Within DFT-LDA, Cl substituting for Se (next to 3 In) in In3GaSe2S2 in R3m (1 in 8) (remark: doubtful: the moment doesn't fit the electron count, so bands are partly filled on this k-mesh) is found to have a net spin magnetisation per cell of 0.649 μ_B and a highest spin magnetic moment among all atomic sites of 0.104 μ_B. The (0001) surface plane of Li2MgPb in P6_3/mmc (4.3 Å thick) was studied in RPBE, where its electron affinity χ equals 2.57 eV.